[r²SCAN+rVV10] bare W(110) slab, reaction SiPh(OMe)3 → C9H13O3Si* + H* (by C-H scission; SiPh(OMe)3 = trimethoxy(phenyl)silane), 1.13 nm² supercell (remark: crowded by its periodic images): QTAIM charge of the reacting W atom at the transition state = 0.35 e, QTAIM charge of the reacting C atom at the transition state = -0.47 e, QTAIM charge of the reacting H atom at the transition state = -0.17 e